Calculated properties

GGA-PBEsol predicts that Ru-vacancy-assisted migration of Ru-site Co in hexagonal close-packed ruthenium metal (path: the lowest for long-range travel) (remark: a rival form or path lies close; this method missed its lab check) has a ΔP$_{min}$, lowest principal value of the transition-state elastic dipole tensor less the orientational average of the ground-state one (P > 0 for expansion) of -1.0 eV, a ΔP$_2$ (ΔP$_1$ ≤ ΔP$_2$ ≤ ΔP$_3$), principal values of the saddle-point elastic dipole minus the orientation-averaged ground-state dipole, positive = expansive of 1.4 eV and a largest principal value of the saddle-point elastic dipole tensor relative to the orientationally averaged ground-state dipole tensor (positive for lattice expansion) of 11.2 eV. HSE predicts that migration of the Zn interstitial in diamond cubic silicon (space group Fd-3m) (path: the lowest for long-range travel, charge +2) (remark: the same calculation in r2SCAN missed its lab check) has a ΔP$_{min}$, lowest principal value of the transition-state elastic dipole tensor less the orientational average of the ground-state one (P > 0 for expansion) of 0.6 eV, a ΔP$_2$ (ΔP$_1$ ≤ ΔP$_2$ ≤ ΔP$_3$), principal values of the saddle-point elastic dipole minus the orientation-averaged ground-state dipole, positive = expansive of 3.0 eV and a largest principal value of the saddle-point elastic dipole tensor relative to the orientationally averaged ground-state dipole tensor (positive for lattice expansion) of 3.0 eV. GGA-PBEsol gives Hf-vacancy-assisted migration of Hf-site Ti in o-hafnia (space group Pca2$_1$) (path: the lowest for long-range travel along one line, charge -4) (remark: a rival form or path lies close; not checked against measurements) a ΔP$_{min}$, lowest principal value of the transition-state elastic dipole tensor less the orientational average of the ground-state one (P > 0 for expansion) of -13.1 eV, a ΔP$_2$ (ΔP$_1$ ≤ ΔP$_2$ ≤ ΔP$_3$), principal values of the saddle-point elastic dipole minus the orientation-averaged ground-state dipole, positive = expansive of -11.4 eV and a largest principal value of the saddle-point elastic dipole tensor relative to the orientationally averaged ground-state dipole tensor (positive for lattice expansion) of 7.3 eV. RPBE gives migration of the F interstitial in C54 titanium disilicide (path: the lowest for long-range travel along one line) (remark: a rival form or path lies close; not checked against measurements) a ΔP$_{min}$, lowest principal value of the transition-state elastic dipole tensor less the orientational average of the ground-state one (P > 0 for expansion) of -5.3 eV, a ΔP$_2$ (ΔP$_1$ ≤ ΔP$_2$ ≤ ΔP$_3$), principal values of the saddle-point elastic dipole minus the orientation-averaged ground-state dipole, positive = expansive of 2.0 eV and a largest principal value of the saddle-point elastic dipole tensor relative to the orientationally averaged ground-state dipole tensor (positive for lattice expansion) of 3.4 eV. HSE gives Fe migration by the interstitial mechanism in beta-Ga2O3 (space group C2/m) (path: the lowest for long-range travel along one line, charge +2) (remark: a rival form or path lies close; the supercell may bias an open shell's anisotropy; not checked against measurements) a ΔP$_{min}$, lowest principal value of the transition-state elastic dipole tensor less the orientational average of the ground-state one (P > 0 for expansion) of -13.1 eV, a ΔP$_2$ (ΔP$_1$ ≤ ΔP$_2$ ≤ ΔP$_3$), principal values of the saddle-point elastic dipole minus the orientation-averaged ground-state dipole, positive = expansive of -8.9 eV and a largest principal value of the saddle-point elastic dipole tensor relative to the orientationally averaged ground-state dipole tensor (positive for lattice expansion) of 5.2 eV. r²SCAN predicts that Au-vacancy-assisted migration of Au-site Ru in face-centered cubic gold (path: the lowest for long-range travel) (remark: a rival form or path lies close; the same calculation in PBEsol missed its lab check) has a ΔP$_{min}$, lowest principal value of the transition-state elastic dipole tensor less the orientational average of the ground-state one (P > 0 for expansion) of 1.9 eV, a ΔP$_2$ (ΔP$_1$ ≤ ΔP$_2$ ≤ ΔP$_3$), principal values of the saddle-point elastic dipole minus the orientation-averaged ground-state dipole, positive = expansive of 2.1 eV and a largest principal value of the saddle-point elastic dipole tensor relative to the orientationally averaged ground-state dipole tensor (positive for lattice expansion) of 8.0 eV. RPBE gives migration of the C interstitial in hcp cobalt (path: the lowest for long-range travel within one plane) (remark: this method missed its lab check) a ΔP$_{min}$, lowest principal value of the transition-state elastic dipole tensor less the orientational average of the ground-state one (P > 0 for expansion) of -6.4 eV, a ΔP$_2$ (ΔP$_1$ ≤ ΔP$_2$ ≤ ΔP$_3$), principal values of the saddle-point elastic dipole minus the orientation-averaged ground-state dipole, positive = expansive of 2.4 eV and a largest principal value of the saddle-point elastic dipole tensor relative to the orientationally averaged ground-state dipole tensor (positive for lattice expansion) of 10.4 eV. r²SCAN gives migration of the C interstitial in zircon-type hafnium orthosilicate (path: the lowest for long-range travel along one line, charge -2) (remark: a rival form or path lies close; not checked against measurements) a ΔP$_{min}$, lowest principal value of the transition-state elastic dipole tensor less the orientational average of the ground-state one (P > 0 for expansion) of -22.8 eV, a ΔP$_2$ (ΔP$_1$ ≤ ΔP$_2$ ≤ ΔP$_3$), principal values of the saddle-point elastic dipole minus the orientation-averaged ground-state dipole, positive = expansive of -7.9 eV and a largest principal value of the saddle-point elastic dipole tensor relative to the orientationally averaged ground-state dipole tensor (positive for lattice expansion) of -0.1 eV. RPBE predicts that Al-vacancy-assisted migration of Al-site Cu in fcc aluminum (path: the lowest for long-range travel) (remark: a rival form or path lies close; the same calculation in PBEsol missed its lab check) has a ΔP$_{min}$, lowest principal value of the transition-state elastic dipole tensor less the orientational average of the ground-state one (P > 0 for expansion) of 0.2 eV, a ΔP$_2$ (ΔP$_1$ ≤ ΔP$_2$ ≤ ΔP$_3$), principal values of the saddle-point elastic dipole minus the orientation-averaged ground-state dipole, positive = expansive of 2.2 eV and a largest principal value of the saddle-point elastic dipole tensor relative to the orientationally averaged ground-state dipole tensor (positive for lattice expansion) of 3.8 eV. r²SCAN predicts that migration of the Na interstitial in alpha-aluminum oxide (space group R-3c) (path: the lowest for long-range travel within one plane, charge +1) (remark: not checked against measurements) has a ΔP$_{min}$, lowest principal value of the transition-state elastic dipole tensor less the orientational average of the ground-state one (P > 0 for expansion) of 2.2 eV, a ΔP$_2$ (ΔP$_1$ ≤ ΔP$_2$ ≤ ΔP$_3$), principal values of the saddle-point elastic dipole minus the orientation-averaged ground-state dipole, positive = expansive of 3.9 eV and a largest principal value of the saddle-point elastic dipole tensor relative to the orientationally averaged ground-state dipole tensor (positive for lattice expansion) of 20.3 eV. GGA-PBEsol predicts that O-vacancy-assisted migration of O-site F in cubic yttria (space group Ia-3) (path: the lowest for long-range travel, charge +1) (remark: a rival form or path lies close; not checked against measurements) has a ΔP$_{min}$, lowest principal value of the transition-state elastic dipole tensor less the orientational average of the ground-state one (P > 0 for expansion) of -6.1 eV, a ΔP$_2$ (ΔP$_1$ ≤ ΔP$_2$ ≤ ΔP$_3$), principal values of the saddle-point elastic dipole minus the orientation-averaged ground-state dipole, positive = expansive of -0.2 eV and a largest principal value of the saddle-point elastic dipole tensor relative to the orientationally averaged ground-state dipole tensor (positive for lattice expansion) of 4.5 eV. r²SCAN gives Ir-vacancy-assisted migration of Ir-site Mg in fcc iridium (path: the lowest for long-range travel) (remark: the same calculation in PBEsol missed its lab check) a ΔP$_{min}$, lowest principal value of the transition-state elastic dipole tensor less the orientational average of the ground-state one (P > 0 for expansion) of -2.3 eV, a ΔP$_2$ (ΔP$_1$ ≤ ΔP$_2$ ≤ ΔP$_3$), principal values of the saddle-point elastic dipole minus the orientation-averaged ground-state dipole, positive = expansive of 6.1 eV and a largest principal value of the saddle-point elastic dipole tensor relative to the orientationally averaged ground-state dipole tensor (positive for lattice expansion) of 20.5 eV. GGA-PBEsol gives W migration by the vacancy mechanism in Rh (space group Fm-3m) (path: the lowest for long-range travel, on Rh's site, paired with a vacancy of Rh) (remark: a rival form or path lies close; this method missed its lab check) a ΔP$_{min}$, lowest principal value of the transition-state elastic dipole tensor less the orientational average of the ground-state one (P > 0 for expansion) of -1.3 eV, a ΔP$_2$ (ΔP$_1$ ≤ ΔP$_2$ ≤ ΔP$_3$), principal values of the saddle-point elastic dipole minus the orientation-averaged ground-state dipole, positive = expansive of 0.1 eV and a largest principal value of the saddle-point elastic dipole tensor relative to the orientationally averaged ground-state dipole tensor (positive for lattice expansion) of 11.9 eV. r²SCAN predicts that migration of the P interstitial in 4H-silicon carbide (path: the lowest for long-range travel within one plane, charge +3) (remark: a rival form or path lies close; not checked against measurements) has a ΔP$_{min}$, lowest principal value of the transition-state elastic dipole tensor less the orientational average of the ground-state one (P > 0 for expansion) of -19.1 eV, a ΔP$_2$ (ΔP$_1$ ≤ ΔP$_2$ ≤ ΔP$_3$), principal values of the saddle-point elastic dipole minus the orientation-averaged ground-state dipole, positive = expansive of -17.7 eV and a largest principal value of the saddle-point elastic dipole tensor relative to the orientationally averaged ground-state dipole tensor (positive for lattice expansion) of -10.7 eV. GGA-PBEsol gives migration of the Co interstitial in wurtzite gallium(III) nitride (space group P6$_3$mc) (path: the lowest for long-range travel within one plane, charge +2) (remark: the supercell may bias an open shell's anisotropy; not checked against measurements) a ΔP$_{min}$, lowest principal value of the transition-state elastic dipole tensor less the orientational average of the ground-state one (P > 0 for expansion) of -0.8 eV, a ΔP$_2$ (ΔP$_1$ ≤ ΔP$_2$ ≤ ΔP$_3$), principal values of the saddle-point elastic dipole minus the orientation-averaged ground-state dipole, positive = expansive of 3.0 eV and a largest principal value of the saddle-point elastic dipole tensor relative to the orientationally averaged ground-state dipole tensor (positive for lattice expansion) of 11.0 eV. HSE gives In-vacancy-assisted migration of In-site Fe in cubic indium(III) oxide (path: the lowest for long-range travel, charge -3) (remark: a rival form or path lies close; the supercell may bias an open shell's anisotropy; not checked against measurements) a ΔP$_{min}$, lowest principal value of the transition-state elastic dipole tensor less the orientational average of the ground-state one (P > 0 for expansion) of -7.5 eV, a ΔP$_2$ (ΔP$_1$ ≤ ΔP$_2$ ≤ ΔP$_3$), principal values of the saddle-point elastic dipole minus the orientation-averaged ground-state dipole, positive = expansive of 2.1 eV and a largest principal value of the saddle-point elastic dipole tensor relative to the orientationally averaged ground-state dipole tensor (positive for lattice expansion) of 5.3 eV.